Calculated properties

* double perovskite Ca2CoO6Te: r²SCAN+U and HSE06 high-frequency dielectric constant ε_∞ 3.73, ε_ion 9.52, refractive index 1.93, birefringence magnitude 0.013, optical reflectivity at photon energies below E_g 0.101, electronic contribution to the polarizability 13.4 Å³ per formula unit
* EuFe2P2 [I4/mmm]: DFT (r2SCAN) (remark: In frozen waves, with the same functional and other k-points, the mode nearest to the one at 180 cm⁻¹ lies at 202, so that frequency is doubtful) slope of ω(P) for the highest-energy phonon 6.5 cm-1/GPa, mode gamma of the highest-energy phonon 1.10, min. Grüneisen γ (modes ≥ 50 cm-1) 0.66, bulk modulus B 62 GPa